Computed values

Q: What does r2SCAN+rVV10 give for AgCuIn₂Te₄ (I4̄2m) (element: Cu)?
A: The lowest frequency by r2SCAN with dispersion forces among the optical phonons at the zone's centre and the waves that double the cell is 27 cm⁻¹.

Task: estimate the r2SCAN+rVV10 result for Rb₂AgI (P4/mmm) (element: Ag).
Answer: lowest frequency by r2SCAN with dispersion forces among the optical phonons at the zone's centre and the waves that double the cell 15 cm⁻¹

Q: What does r2SCAN+rVV10 give for Cs2Ba2SbP (Cmm2) (element: Ba)?
A: The lowest frequency by r2SCAN with dispersion forces among the optical phonons at the zone's centre and the waves that double the cell is 7 cm⁻¹.